Calculated properties

When MoSe2 (space group P-6m2) is calculated with r2SCAN+rVV10, the bulk modulus B is 50 GPa. In the lab, MoSe2 (P63/mmc) shows a bulk modulus of 45.7 GPa.
When Sc6O5N (space group P-3m1, trigonal) is calculated with DFT (PBEsol), the magnetic moment per atom is 0.0 μB per atom.